Simulation summary

DFT-r2SCAN run on H interstitial in amorphous In-Ga-O (In:Ga = 3:1), mean across sites (remark: a learned potential made the glass; not checked against measurements; in r2SCAN it would probably ionise first at some sites) finished: smallest activation energy for an elementary H jump between metal cations, charge state -1 = 0.73 eV
DFT-HSE06 run on H_i in a-InGaZnO4, mean over 8 sites with 1 In + 1 Ga + 1 Zn around the hydroxyl's O (remark: a learned potential made the glass; not checked against measurements) finished: lowest single-hop oxygen-to-oxygen proton migration barrier, charge +1 = 0.57 eV
DFT-HSE06 run on interstitial H in amorphous In-Ga-Zn oxide (In:Ga:Zn = 1:4:1), mean over 4 sites with 1 In + 1 Ga + 1 Zn around the hydroxyl's O (remark: a learned potential made the glass; not checked against measurements) finished: lowest single-hop oxygen-to-oxygen proton migration barrier, charge +1 = 0.59 eV
DFT-HSE06 run on interstitial H in amorphous In-Ga-Zn-O with an In:Ga:Zn atomic ratio of 3:1:2, mean of 9 sites, metal coordination of the hydroxyl O: 2 In + 1 Zn (remark: a learned potential made the glass; not checked against measurements) finished: lowest single-hop oxygen-to-oxygen proton migration barrier, charge +1 = 0.76 eV
DFT-HSE06 run on interstitial H in amorphous In-Ga-Zn-O with an In:Ga:Zn atomic ratio of 1:3:6, mean of 3 sites, metal coordination of the hydroxyl O: 1 Ga + 2 Zn (remark: a learned potential made the glass; not checked against measurements) finished: lowest single-hop oxygen-to-oxygen proton migration barrier, charge +1 = 0.63 eV
DFT-HSE06 run on interstitial H in amorphous In-Zn oxide (In:Zn = 1:3), mean over 3 sites with 1 In + 1 Zn around the hydroxyl's O (remark: a learned potential made the glass; not checked against measurements) finished: lowest single-hop oxygen-to-oxygen proton migration barrier, charge +1 = 0.87 eV
DFT-r2SCAN run on interstitial H in amorphous In-Ga-Zn-O with an In:Ga:Zn atomic ratio of 2:1:2, mean across sites (remark: a learned potential made the glass; not checked against measurements) finished: lowest single-hop oxygen-to-oxygen proton migration barrier, charge +1 = 0.71 eV
HSE06 (relaxed in HSE06) run on molecular H2 interstitial defect in amorphous InGaO (In/Ga = 1/2), averaged over sites lining the voids (remark: a learned potential made the glass; not checked against measurements) finished: lowest single-hop barrier for H2 dissociation into a metal-bound H and a hydroxyl in charge state 0 = 0.71 eV, lowest single-hop migration barrier of H2 in charge state 0 = 1.02 eV
DFT-HSE06 run on interstitial H in amorphous In-Ga-Zn oxide (In:Ga:Zn = 1:2:1), mean over 3 sites with 2 In + 1 Zn around the hydroxyl's O (remark: a learned potential made the glass; not checked against measurements) finished: lowest single-hop oxygen-to-oxygen proton migration barrier, charge +1 = 0.95 eV
DD-PBE0 run on V_O defect in amorphous In-Zn oxide, In/Zn = 1/2, mean across sites (remark: a learned potential made the glass; not checked against measurements) finished: Ea,min (single vacancy hop, q = +2) = 0.48 eV
HISS run on an interstitial H2 molecule in amorphous In-Ga oxide (In:Ga = 1:1), mean over sites beside voids (remark: a learned potential made the glass; not checked against measurements) finished: lowest single-hop barrier for H2 dissociation into a metal-bound H and a hydroxyl in charge state 0 = 0.57 eV, lowest single-hop migration barrier of H2 in charge state 0 = 0.96 eV
DFT-r2SCAN run on interstitial H in amorphous Ga-Zn oxide (Ga:Zn = 1:2), mean over sites (remark: a learned potential made the glass; not checked against measurements; in r2SCAN it would probably ionise first at some sites) finished: smallest activation energy for an elementary H jump between metal cations, charge state -1 = 0.81 eV
DFT-HSE06 run on H interstitial in amorphous Ga-Zn-O (Ga:Zn = 1:1), mean of 11 sites, metal coordination of the hydroxyl O: 1 Ga + 1 Zn (remark: a learned potential made the glass; not checked against measurements) finished: lowest single-hop oxygen-to-oxygen proton migration barrier, charge +1 = 0.77 eV